MgZnO₂:Ce (space group Pmc2₁) with Ce substituting 6.25% of Zn, [Ce_Zn] = 1.3×10²¹ cm⁻³ (ordered alloy, periodic array of neutral dopants, at the undoped r2SCAN lattice, no spin-orbit coupling) was studied in LAK on r²SCAN geometries (remark: not checked against measurements), where its mean energy of the second-lowest majority-spin Ce f level in the conduction band (above the valence band edge) equals 4.63 eV, its bottom of the second-lowest majority-spin Ce f level in the conduction band (above the valence band edge) equals 4.46 eV, its top of the second-lowest majority-spin Ce f level in the conduction band (above the valence band edge) equals 5.06 eV, its filling of the second-lowest majority-spin Ce f level in the conduction band equals 0.0 % and its share on Ce of the second-lowest majority-spin Ce f level in the conduction band equals 82 %.